rearrangement of Ti(NH)I3* into Ti(HI)NI2* on the N/Ti termination of TiN(100)
functional: rev-vdW-DF2
N-H separation at the saddle point for the dissociating bond: 2.25 Å
I···H distance in the TS geometry (bond making): 1.66 Å
magnitude of the TS imaginary frequency with the slab atoms held fixed: 444 cm⁻¹
transition-state net Bader charge of the adsorbate: -0.74 e
ZPE(TS) − ZPE(reactant state): -0.13 eV

Mo(NH2)F3* → Mo(NH)F3* + H* on the Mo/N-terminated β-Mo2N(001) surface
functional: rev-vdW-DF2
remark: the program warned about an electronic state
N-H separation at the saddle point for the dissociating bond: 1.40 Å
magnitude of the TS imaginary frequency with the slab atoms held fixed: 1312 cm⁻¹
transition-state net Bader charge of the adsorbate: -1.36 e
ZPE(TS) − ZPE(reactant state): -0.20 eV

CHNH2* → CHNH* + H* on Ru(10-11)
functional: rev-vdW-DF2
N-H separation at the saddle point for the dissociating bond: 1.36 Å
magnitude of the TS imaginary frequency with the slab atoms held fixed: 1123 cm⁻¹
transition-state net Bader charge of the adsorbate: -0.45 e
ZPE(TS) − ZPE(reactant state): -0.18 eV

reaction step Ta(CH3O)(NH3)(ad) → Ta(CH3OH)(NH2)(ad) over ε-TaN(10-11) with nitrogen termination
functional: rev-vdW-DF2
N-H separation at the saddle point for the dissociating bond: 1.41 Å
O···H distance in the TS geometry (bond making): 1.17 Å
magnitude of the TS imaginary frequency with the slab atoms held fixed: 991 cm⁻¹
transition-state net Bader charge of the adsorbate: 0.78 e
ZPE(TS) − ZPE(reactant state): -0.13 eV